Computed values

Q: What does rev-vdW-DF2//r²SCAN+rVV10 give for the etch step (*Si)SiH2Cl + HF(g) → *SiH + SiH2ClF(g) (HF breaking the last Si-Si back bond) on Si(111) whose top-layer Si atoms each carry one H (lateral cell area of 1.15 nm²) (remark: r2SCAN+rVV10 missed its lab check on barriers)?
A: The energy barrier from the adsorbed state is 1.48 eV, the relative energy of the transition state, with the separated reactants as zero is 1.25 eV and the reverse barrier height referenced to the adsorbed products is 2.41 eV.

Task: estimate the HSE06 (relaxed in HSE06) result for N on O's site in amorphous In-Ga-Zn oxide (In:Ga:Zn = 1:4:1) (at an O site originally bonded to Ga at 1.82 Å, Ga at 2.03 Å, Ga at 2.18 Å, In at 2.34 Å) (remark: a learned potential made the glass; not checked against measurements, and a related check on crystals missed; one site in one model).
Answer: effective two-electron correlation energy (U_eff) -0.08 eV

Task: estimate the PW6B95-D3(BJ)//ωB97X-D3(BJ) result for MoI4 + SiH4 → Mo(SiH3)I3 + HI (silylation, gas phase) (remark: not checked against measurements).
Answer: heat of reaction ΔH at 298 K 105.5 kJ/mol

Task: estimate the RPBE//rev-vdW-DF2 result for Ti(CH3CH(CH3)OH)(CH3CH(CH3)O)(NH2) adsorbed on N/Ti-terminated TiN(100) (remark: the same calculation in rev-vdW-DF2 missed its lab check).
Answer: energy of formation from Ti(s), CH4(g), H2O(g), NH3(g) and H2(g) 3.79 eV

Task: estimate the DFT-r2SCAN result for C on Si's site next to interstitial O in alpha-quartz SiO2 (space group P3221) (charge 0, C1 symmetry, local vibrational mode: the 5th highest of 5, in a phonon gap) (remark: its lab check passed, but had no case like this; may lie within the host's longitudinal optical band).
Answer: harmonic frequency ω 907 cm⁻¹, harmonic vibrational wavenumber after ¹²C → ¹³C isotopic substitution of the defect's C 905 cm⁻¹ and harmonic frequency ω with the defect oxygen atom labeled as ¹⁸O instead of ¹⁶O 903 cm⁻¹

Q: What does DD-RSH-CAM give for silicon-site indium in alpha-Si3N4 (Wyckoff 6c, CN = 4 (N), d_avg = 1.74 Å) (remark: a charge may not be stable; the carriers may be the host's own; this method missed its lab check)?
A: The (+/0) donor level above the valence band is 1.30 eV and the (+/0) donor level below the conduction band is 5.95 eV.

Q: What does LAK with a full core hole on r²SCAN geometries give for an O atom (of a hydroxyl; neighbours Ga at 2.02 Å (which has 5 O), Zn at 2.07 Å (4 O), In at 2.48 Å (6 O); H at 0.979 Å; 0.98 Å from the defect) at interstitial H (charge +1; as a hydroxyl; nearest metals Ga at 2.5 Å, Zn at 2.6 Å, In at 2.8 Å, In at 2.8 Å and In at 3.0 Å) in amorphous InGaZnO_x (In/Ga/Zn molar ratio 2/2/1) (1 eV broadening, energies calibrated against the measured ZnO peak) (remark: such values missed their lab check; a learned potential made the glass)?
A: The O K-edge onset energy (σ = 0.25 Mb) is 533.63 eV, the centroid energy of the O K-edge absorption spectrum between 528 and 548 eV is 538.99 eV and the O K-edge absorption peak energy (single peak) is 537.2 eV.

Task: estimate the RPBE ΔSCF on r²SCAN+rVV10 geometries result for an O atom (bonded to C and Si, and to 2 Mo of the surface) of intact adsorbed Si(OEt)4 on clean Mo(110) (surface coverage 0.89 nm⁻²) (remark: not checked against measurements; partly dissociated, with a bond stretched by over 18%).
Answer: core-level O 1s binding-energy shift (relative to O bonded to C and Si in gaseous Si(OEt)4, after adding the adsorbate-free surface's work function) -1.01 eV